Simulation summary

1. the gas-phase ion-pair formation e⁻ + GaMe2I → GaMeI⁺ + CH3⁻ + e⁻: CCSD(T)//ωB97X-D3(BJ) (remark: not checked against measurements) thermochemical onset at 0 K 9.80 eV
2. gas-phase ion-pair formation e⁻ + OEt → C2H5⁺ + O⁻ + e⁻, parent molecule: ethoxyl radical: PBE0-D3(BJ)//ωB97X-D3(BJ) (remark: not checked against measurements; a structure keeps a stray imaginary mode) thermochemical onset at 0 K 10.79 eV